compound; space group; theory; remark; B/G; v_l [km/s]; sound velocity v_T (shear mode) [km/s]; mean sound speed [km/s]; Debye temperature [K]; minimum lattice thermal conductivity κ_min [W/mK]
Ni2Pt; Immm; r²SCAN; metallic, and in good metals electrons carry most of the heat; 2.48; 5.00; 2.56; 2.87; 370; 1.1
SmTl; P4/mmm; r²SCAN; metallic, and in good metals electrons carry most of the heat; 3.35; 2.82; 1.30; 1.47; 144; 0.33
Rh4HfMgSc2; R-3m; r²SCAN; metallic, and in good metals electrons carry most of the heat; 2.22; 5.26; 2.79; 3.12; 366; 0.94
oxammite ((NH4)2C2O4·H2O); -; r²SCAN+rVV10; -; 2.44; 5.50; 2.83; 3.17; 476; 1.6
Y3Ag4Al4; Immm; r²SCAN; metallic, and in good metals electrons carry most of the heat; 1.80; 4.92; 2.78; 3.09; 335; 0.77
AgSr2F8; Immm; r²SCAN; -; 2.11; 4.47; 2.41; 2.69; 339; 0.93
Mg2CrRh3; Cmmm; r²SCAN; metallic, and in good metals electrons carry most of the heat; 1.86; 5.64; 3.16; 3.51; 431; 1.1
Sc2YP3; P-3m1; r²SCAN; metallic, and in good metals electrons carry most of the heat; 1.46; 7.06; 4.22; 4.67; 511; 1.2
MnAg2SiS4; I-42m; r²SCAN; -; 3.75; 4.60; 2.04; 2.30; 247; 0.63
YMg2Si2; P4/mmm; r²SCAN; metallic, and in good metals electrons carry most of the heat; 1.55; 6.57; 3.87; 4.29; 470; 1.1
Bi3AsTe3; P21/m; r²SCAN+rVV10; -; 1.57; 2.63; 1.54; 1.71; 158; 0.31
SrLaAu3; Cmcm; r²SCAN; metallic, and in good metals electrons carry most of the heat; 3.09; 2.94; 1.40; 1.57; 156; 0.36